Computed values

We ran PBE0-D3(BJ) on r²SCAN+rVV10 geometries on the reaction B-N + H2O → B-OH + H-N of one molecule with one B-N bond in SiBCN (amorphous, 8 at% H, model formula Si₂₈B₂₄N₅₄C₈H₁₀) (representative scissile bond of 1.43 Å, attacked B center 3-fold coordinated by N, departing N 3-fold by B, angled 111° and 123° from that bond) (remark: the same calculation in r2SCAN+rVV10 missed its lab check on reaction energies; the glass is a bond-switching model; this glass's gap and easiest reactions may be those of defects; the attacked bond doesn't fully break) and found that its net reaction energy E_rxn (reference: molecule in vacuum and empty glass matrix, negative values favorable) is 0.26 eV.
When the reaction O-H* + SiH3(NiPr2) → O-SiH3* + HNiPr2 (first ligand exchange) on amorphous SiO₂ surface with an OH density of 4.1 nm⁻² (surface cell area 1.45 nm²) is calculated with ωB97M-V//r²SCAN+rVV10 with a CCSD(T) cluster correction (remark: r2SCAN+rVV10 missed its lab check on barriers; one patch of a glass that a learned potential made; the reference surface relaxed to a lower form), the activation barrier from the adsorbed state is 0.20 eV, the apparent barrier referenced to separated reactants is -0.89 eV, the energy barrier of the reverse surface reaction, from adsorbed products is 0.38 eV and the ΔE‡_overall, largest rise from any state to a subsequent one, desorption step included is 0.54 eV.
When an unsupported (112) thin film of I41/amd anatase TiO₂ with a thickness of 2 metal-atom layers (adsorbate-free) is calculated with HSE06 on r²SCAN+rVV10 geometries (remark: not checked against measurements; the film left that phase as it relaxed, and what it became depends on the search; the k-mesh can miss a band edge), the ionisation energy (mean of both faces) is 9.39 eV, the depth of the conduction band minimum below the vacuum level, averaged over both faces is 4.17 eV and the calculated band gap (counting any surface states) is 5.21 eV.
When a short-circuited capacitor of tetragonal P4mm BaTiO₃(001) with TiC(001) electrodes (16 cation planes thick, ending in TiO2 below and BaO above, rock-salt TiC strained to fit the film, abrupt single-domain model, polarized away from the top interface) is calculated with PBEsol on r²SCAN+rVV10 geometries (remark: the same calculation in HSE06 missed its lab check; the electrode is strained by up to 8.2%; sensitive to the k-mesh; carriers spilled into the film in r2SCAN+rVV10, so barriers and fields reflect a pinned band edge, not the interface), the n-type SBH (polarization away from the interface) is -0.17 eV, the E_C − E_F at the interface that the polarisation points towards is -0.16 eV, the p-type SBH (polarization away from the interface) is 2.00 eV and the hole injection barrier at the electrode to which the polarization points is 1.98 eV.
We ran HSE06 at r²SCAN's lattice on interstitial N in InGaZnO4 (space group P2/m) (Ga and Zn ordered in rows, charge +3, C1 symmetry, local vibrational mode: the highest of 3 found about its light atoms, mainly a stretch of O-N) (remark: its lab check passed, but had no case like this; further local modes may be missing) and found that its vibrational frequency in the harmonic approximation is 1467 cm⁻¹.
We ran rev-vdW-DF2 on CH₃C(CH)(CH₃)NH₂ adsorbed on the Ir (111) facet and found that its closest C(ads)–Ir(surf) contact is 2.08 Å, its closest N(ads)–Ir(surf) contact is 2.13 Å, its length of the C–C bond in the adsorbed state is 1.53 Å and its C–N bond distance in the adsorbate is 1.51 Å.
When the inner-sphere complexation of [Fe(H₂O)₆]²⁺ with Cl⁻ in water to give [FeCl(H₂O)₅]⁺ and H₂O is calculated with ωB97M-V/C-PCM//B3LYP-D4 with no outer waters (remark: the same calculation in ωB97M-V/SMD missed its lab check), the base-10 logarithm of the binding constant K at 25 °C is 6.8.
When a Ga atom (bonded to 4 O; 2.72 Å from the defect) at interstitial H (charge -1; as a hydroxyl; nearest metals In at 2.6 Å, Ga at 2.7 Å, In at 2.8 Å, In at 2.9 Å and In at 2.9 Å) in amorphous In-Ga-Zn-O (In:Ga:Zn = 2:2:1) is calculated with LAK on r²SCAN geometries (remark: such values missed their lab check; a learned potential made the glass; the structure isn't a minimum in HSE06; metals trap two of the electrons, and in HSE06 such forms are almost never as stable as charge +1; includes a lasting rearrangement of the glass), the C_Q (e²qQ/h) of ⁷¹Ga is 11.5 MHz.
When the carbon recoil atom in hexagonal carborundum (SiC) (space group P6₃mc, #186) (one simulation of a 22.6 eV primary knock-on atom with 4 bonds to Si on one of the crystallographically distinct 4H sites, supercell of 192 atoms at 0 K, launched in the [-0.03 -0.97 1 0.8] direction, 57° from head-on to a bonded atom, along a line missing the silicon atom 4.1 Å ahead by 1.6 Å) is calculated with r²SCAN molecular dynamics, the number of C lattice sites left unoccupied is 1, the number of Si lattice sites left unoccupied is 0.00, the total number of atoms left in interstitial, off-lattice or antisite positions is 2, the like-atom replacement count is 0.00 and the distance between the initial and final positions of the primary knock-on atom (PKA) is 3.7 Å.
We ran BEEF-vdW on rescaled rev-vdW-DF2 geometries on one C atom filling a single Al vacancy 4.2 Å beneath the Al/Ru-terminated (110) facet of RuAl (C displaced from the lattice site after relaxation) (remark: the same calculation in rev-vdW-DF2 missed its lab check on pure metals) and found that its reaction energy for C substitution on the Al site, consuming CH₄(g) and producing 2 H₂(g) and Al(s) is 4.95 eV.
When a C atom (in C2H4; bonded to 2 H and C, and to 2 Mo of the surface) of the adsorbed product of the step Et* → CH2=CH2* + H* (earlier: Et is adsorbed alone) on Mo(110) (clean surface) (areal coverage of 0.89 per square nanometer) is calculated with PBEsol ΔSCF on r²SCAN+rVV10 geometries (remark: not checked against measurements; the product may have lower forms), the C 1s core-level shift relative to C bonded to 3 H and one C in gas-phase C₂H₆ after adding the work function of the adsorbate-free surface is -1.90 eV.
We ran PBEsol + Boltzmann transport on fcc Rh(111) with a single O adatom per supercell (periodic surface cell of 100 Å²) (remark: the same calculation in r2SCAN missed its lab check) and found that its non-specularity 1 − p of electron scattering (0 if specular) is 0.774, its (ρ_film − ρ_0)·t/2 for a thick film with two identical surfaces is 4.04 μΩ cm nm, its σ_diff per defect is 15.2 Å² and its increase in ρt over the clean surface, normalized to 1 defect per nm² is 0.79 μΩ cm nm.
We ran rev-vdW-DF2 on the reaction Al(N(CH3)2)(Cp)* → Al(Cp)* + N(CH3)2* on Al-terminated Al3Ta(110) (remark: this method puts whole depositions too far uphill) and found that its energy of reaction with all species adsorbed separately is 0.42 eV.
When one Se atom on free-standing monolayer h-BN with a divacancy is calculated with r²SCAN+rVV10 (remark: r2SCAN+rVV10 missed the one such barrier measured; bonds of the sheet break open), the energy of the penetration transition state with respect to the isolated atom is -5.63 eV and the energy relative to an adatom on the pristine sheet (at the transition state for passing through) is -5.19 eV.
We ran PBEsol + spin-orbit coupling + Landauer transport on the junction of (110)-oriented bcc tungsten with (0001)-oriented C40-phase NbSi₂ (stack given from the bottom upwards, 11:4 matched surface cells, coherency strain up to 2.1%, azimuthal misorientation 11° between successive crystals' close-packed rows) (remark: the same calculation in r2SCAN missed its lab check on sharp joins of pure metals; an idealized interface) and found that its RA is 2.88 fΩ m², its mean probability of electron backscattering into the lower W for incidence from that side is 72.7 %, its R̄ (incident from the upper NbSi₂) is 43.7 % and its Landauer conductance per unit area is 0.2024 ×10¹⁵ S/m².
We ran r²SCAN+rVV10 on rescaled rev-vdW-DF2 geometries on subsurface interstitial N under the Ru(0001) surface (1.7 N atoms/nm², most stable site 2.15 to 4.3 Å deep) (remark: the same calculation in rev-vdW-DF2 missed its lab check on pure metals) and found that its E_abs(N) vs. NH₃(g) − 3/2 H₂(g) (exothermic if < 0) is 2.90 eV and its E_rel with respect to N_ads is 3.23 eV.
When the gas-phase abstraction SiH2I2 + H → SiH2I + HI is calculated with ωB97M-V//ωB97X-D3(BJ), the enthalpy of reaction at 298 K is 8.4 kJ/mol, the reaction free energy ΔG at 100 °C and 1 bar is -10.1 kJ/mol, the reaction free energy ΔG at 200 °C and 1 bar is -15.0 kJ/mol, the reaction free energy ΔG at 300 °C and 1 bar is -19.7 kJ/mol and the reaction free energy ΔG at 400 °C and 1 bar is -24.2 kJ/mol.
When dissociative electron ionisation of an isolated ZrF₂(OH) molecule giving neutral ZrF(OH), F⁺ and 2 outgoing electrons is calculated with B2GP-PLYP-D3(BJ)//ωB97X-D3(BJ) (remark: not checked against measurements; a ground state's spin is unsure), the 0 K thermochemical limit for the reaction is 24.32 eV.
We ran PBE0-D3(BJ)//ωB97X-D3(BJ) on the gas-phase dissociative electron attachment e⁻ + BMeBr → BMe + Br⁻ (remark: not checked against measurements) and found that its 0 K thermochemical limit for the reaction is 0.34 eV.
We ran rev-vdW-DF2 on atomic N adsorbed on Si-terminated RhSi(011) (MnP structure type, axes b < a < c) (1.58 nm² surface supercell) and found that its work function of the adsorbate-covered surface at 0.6 per nm² is 4.88 eV and its average Bader charge per adsorbate at a coverage of 0.6 nm⁻² is -1.63 e.
We ran HSE06 on Na migration by the interstitial mechanism in alpha-Al2O3 (space group R-3c) (path: the lowest for long-range travel within one plane, charge +1) (remark: not checked against measurements) and found that its migration barrier is 2.60 eV, its activation volume for migration (positive when the barrier increases with pressure) is 5.7 Å³, its biaxial strain sensitivity of the activation energy for migration, (001) plane, tension positive is -49 meV/%, its minimum strain derivative of the migration barrier over orientations, uniaxial stress along [100] (tensile strain positive) is -63 meV/% and its maximum strain derivative of the migration barrier over orientations, uniaxial stress along [100] (tensile strain positive) is 12 meV/%.
We ran r²SCAN on the P21/c monoclinic phase of ZrO₂ with Sc dopants at 6.25% of cation sites and charge-neutralizing O vacancies at 1.56% of sites (lattice-matched to the polar phase's (111) plane under +2% biaxial strain, own minimum-energy orientation, cation disorder from a single Zr₃₀Sc₂O₆₃ SQS) (remark: not checked against measurements) and found that its shortest pseudocubic lattice parameter is 4.992 Å, its intermediate pseudo-cubic cell parameter is 5.153 Å and its longest cell edge in the pseudocubic setting is 5.348 Å.
We ran r²SCAN+rVV10 on Sn-doped monoclinic ZrO₂ (P21/c) with 3.12% of cation sites substituted (cell and ions relaxed to zero stress, single Zr₃₁SnO₆₄ SQS cell) (remark: not checked against measurements) and found that its shortest pseudocubic lattice parameter is 5.127 Å, its intermediate pseudo-cubic cell parameter is 5.227 Å and its longest cell edge in the pseudocubic setting is 5.293 Å.
When a single gas-phase pair of neutral He and Se atoms (interaction energy as a fraction of the bare internuclear repulsion, lowest state identified) is calculated with scalar-relativistic r²SCAN (remark: not checked against measurements), the screening function at an interatomic distance of 0.07 Å is 0.589, the screening function at an interatomic distance of 0.1 Å is 0.493, the screening function at an interatomic distance of 0.125 Å is 0.429, the screening function at an interatomic distance of 0.15 Å is 0.374, the screening function at an interatomic distance of 0.2 Å is 0.285 and the screening function at an interatomic distance of 0.25 Å is 0.220.